DFT results

GGA-PBEsol gives Cu_Al at the Σ5 (310)[001] STGB of CsCl-type RuAl (one segregated atom for every 0.84 nm² of boundary) (remark: not checked against measurements) a segregation energy from a substitutional site in bulk RuAl (negative if bound) (most stable site) of -0.82 eV.
r²SCAN predicts that Cu substituting for Al at the metastable form of the coincidence interface of RuAl(110) with O-terminated α-quartz SiO2(0001) (solute on an Al site, 2.7 Å from the interface, 1.26 nm²/solute, 10:6 matched surface cells, rotated 0°, SiO2 strained by 1.1%/-1%) (remark: not checked against measurements; an idealized interface, with no sites tried inside the SiO2; the partner has distorted; the clean interface may be only metastable; may not be fully relaxed; the host has moments that may be an artifact; the interface was relaxed in a higher electronic state) has a segregation energy from a substitutional site in bulk RuAl (negative if bound) of -0.22 eV.
r²SCAN gives S substituting for Ru at the coincidence interface of RuAl(110) with Ta-terminated WC-type TaN(0001) (solute on an Ru site, 3.4 Å from the interface, 1.51 nm²/solute, 6:10 matched surface cells, rotated 24.7°, TaN strained by 1.6%/-0.5%) (remark: not checked against measurements; an idealized interface, with no sites tried inside the TaN) a segregation energy from a substitutional site in bulk RuAl (negative if bound) of -0.34 eV.
r²SCAN gives Cu substituting for Ru at the coincidence interface of RuAl(110) with Si-terminated 3C-SiC(111) (substituting on the most open Ru site, one solute atom per 1.64 nm², matched at 13:20 surface cells, rotated by 16.1°, SiC strained by 0.8% and -1.3%) (remark: not checked against measurements; an idealized interface, with no sites tried inside the SiC; the host has moments that may be an artifact) a segregation energy from a substitutional site in bulk RuAl (negative if bound) of 0.64 eV.